Simulation summary

Within DFT (r2SCAN), ordered Sc$_{0.125}$Al$_{0.875}$N (Cm) is found to have a ρ of 3.30 g/cm³, an E$_{compound}$ − E$_{competing}$ phases of 84 meV per atom and a cohesive energy (E$_{coh}$) of 5.83 eV/atom.